| Crystal | Space group | Case | Theory | Result | expt. |
|---|---|---|---|---|---|
| PdNi | - | (110) film, about 9 Å thick ({100} on the underlying cubic axes) | r2SCAN meta-GGA | average DOS within approximately ±0.2 eV of the Fermi level 1.166 states/eV per atom; spin polarization near EF -75.60 %; largest local spin magnetic moment μ_spin 1.074 μB | - |
| L10 PtNi | - | - | r2SCAN meta-GGA | net magnetic moment μ 0.65 μB per atom | PtNi (disordered, Fm-3m): saturation moment per atom = 0.25 μB (disordered, vibrating sample magnetometer) |
| InGa3As2Sb2 | Amm2 | neutral Ga vacancy (site 1 of 2), 32-atom cell, from the pure elements | SevenNet-l3i5 (machine-learned potential) | formation energy 1.34 eV | - |
| Ba₂S₃(110) | I4₁md | t_film = 6.2 Å | SevenNet-l3i5 (machine-learned potential) | surface energy σ 0.34 J/m2 | - |
| KNaBr2F8 | I422 | - | DFT (PBE) | lattice parameter a 6.125 Å; c-axis length 10.90 Å | - |
| Y2GaAlN4 | Cm | - | r2SCAN meta-GGA | calculated energy band gap 1.74 eV | - |
| alpha-molybdenum digermanide(010) | - | t_film = 7.0 Å | DFT (PBE) | surface energy σ 1.72 J/m2 | - |
| cesium calcium hydride | R-3m | -1% biaxial strain in the (111) plane, indexed on the ordered cell | HSE06@PBE | calculated largest eigenvalue gap in the neighborhood of the Fermi level 4.182 eV; calculated E_LUMO − E_HOMO 4.182 eV | - |